With r2SCAN+rVV10, we obtain for the etch reaction ZrF4(s) + 2 iPrOH(g) → ZrF2(OiPr)2(g) + 2 HF(g) of bulk solid phase of ZrF4 (space group C2/c) an overall reaction energy per removed atom of 3.37 eV.
Calculations on a H interstitial defect (H_i) in rutile GeO2 (charge +1, atom: O with 1 H at 0.99 Å and 3 Ge at 2.01 to 2.06 Å, 1.0 Å from the defect) with PBEsol ΔSCF on r2SCAN geometries (remark: such values missed their lab check) yield an O 1s BE shift vs. pristine crystal of 2.11 eV.
With r2SCAN+rVV10, we obtain for the reaction O-H* + MoCl5 → O-MoCl4* + HCl at a full inhibitor layer of (dimethylamino)trimethylsilane (bound by SiMe3(NMe2) + H* → SiC3H9* + C2H7N; 2.7 per nm²) on a-WO3 surface (4.1 OH nm⁻²) representing the native oxide of tungsten (1.46 nm² supercell) (remark: not checked against measurements; a product has no bond to the surface, and might desorb; a surface atom is drawn up, over an unknown barrier; may be too low, as electrons probably enter the slab's coarsely sampled conduction band; one patch of a glass that a learned potential made) a ΔEr for non-interacting reactants going to non-interacting products of 0.01 eV.
With rev-vdW-DF2//r2SCAN+rVV10, we obtain for the SiH2Cl2/β-Ga2O3(010) adsorption system, bare surface (undissociated, 0.73 molecules/nm²) (remark: not checked against measurements; the surface is metastable, as it has a lower form; at best metastable, as a reacted form is lower in r2SCAN+rVV10) an energy of adsorption, negative when adsorption is favorable of -1.80 eV.
With binary-encounter-Bethe (BEB) theory on Hartree-Fock orbitals with an ωB97M-V threshold, we obtain for gaseous SnH3Br (name: bromotrihydridotin) (remark: not checked against measurements) a peak total electron-impact ionisation cross-section of 9.46 Å² and an E(σ_max) for electron-impact ionization of 58 eV.
With r2SCAN+rVV10, we obtain for H2S adsorption on GaN(10-10) bearing Ga–OH and N–H terminations, one per top atom (undissociated, 1.01 molecules/nm²) (remark: not checked against measurements) an energy of adsorption, negative when adsorption is favorable of -0.44 eV.
Calculations on an isolated pair of neutral Lu and Os atoms (lowest electronic state found, classical scattering by the repulsive part of the potential, by centre-of-mass energy) with scalar-relativistic r2SCAN (remark: not checked against measurements) yield a transport cross-section σtr at E = 100 eV of 4.92 Å², a transport cross-section σtr at E = 300 eV of 3.40 Å², a transport cross-section σtr at E = 1000 eV of 2.10 Å² and a transport cross-section σtr at E = 3000 eV of 1.25 Å².
With ωB97M-V//r2SCAN+rVV10, we obtain for the reaction Mg(C5H5)2(g) + H* → MgC5H5* + C5H6(g) (exchange with a surface group; the molecule's C atom bonds to the surface group's H atom, and the rest of the molecule stays on the surface) at a surface N atom on H-terminated Al0.25Ga0.75N(000-1) (3/4 ML H, 1.04 nm² supercell) (remark: not checked against measurements; crowded by its periodic images; one random arrangement of the alloy) an activation energy from an intermediate of 1.58 eV, a transition state energy with respect to the isolated reactants of 0.45 eV and a reverse activation energy from an intermediate of 0.60 eV.
Calculations on interstitial Zn in diamond cubic Si (space group Fd-3m) (charge +1, spin 1/2, about Td symmetry, nucleus: Si with 4 Si at 2.36 to 2.42 Å and 1 Zn at 2.47 Å, 2.47 Å from the atom with the most spin, mean of 4 alike) with PBEsol on HSE06 geometries (remark: probably depends on the cell's size) yield a N↑ − N↓ in the atom's Voronoi cell of 0.024 electrons.
With GGA-PBEsol, we obtain for perovskite SrTiO3:Zn,Ta (1 Zn_Ti + 2 Ta_Ti per 8 f.u.) (most favorable arrangement found, cell and ions relaxed, space group P1, referred to pseudo-cubic axes a ≤ b ≤ c) (remark: not checked against measurements; the cell is polar, so this may be a frozen ferroelectric's response; omits the quantum motion that keeps real SrTiO3 non-polar; includes local shifts around the defects) an ionic polarisation using formal charges of 10.0 μC/cm2.
With LAK on r2SCAN geometries, we obtain for an O atom (bonded to 2 In and 1 Ga; 2.77 Å from the defect) at interstitial H (charge -1; as H on metal; nearest metals In at 1.9 Å, In at 2.0 Å, Zn at 2.8 Å, In at 2.9 Å and Ga at 3.2 Å) in amorphous indium gallium zinc oxide with an atomic ratio of In:Ga:Zn = 1:4:1 (remark: such values missed their lab check; a learned potential made the glass; usually not the lowest form at this charge) a ¹⁷O quadrupole coupling constant (C_Q) of 3.83 MHz.
Calculations on the reaction [C2H5O]* + Mo(PhEt)2 → [C2H5O]Mo(PhEt)* + PhEt (Mo(PhEt)2 = bis(ethylbenzene)molybdenum) at a full inhibitor layer of ethanol (bound by EtOH + OH* → C2H5O* + H2O; 5.4 per nm²), less one molecule per cell, on amorphous Al2O3 film surface with an areal OH density of 7.2/nm² (at a gas pressure of 10 Pa, in a 1.11 nm² simulation cell) with transition-state theory on r2SCAN+rVV10 (remark: not checked against measurements; crowded by its periodic images; from a constrained structure, not a true saddle; one patch of a glass that a learned potential made; the slab has a lower form; the top may be a constrained point on the way into the layer; with estimated vibrations) yield an Arrhenius parameter Ea for the rate constant from the adsorbed state at 250 °C of 3.01 eV, a log₁₀ of the Arrhenius prefactor for the surface reaction starting from the adsorbed state, in s⁻¹, at 250 °C of 12.2 and a log10 k_fwd (k_fwd in s⁻¹, adsorbed reactant) at 250 °C of -16.8.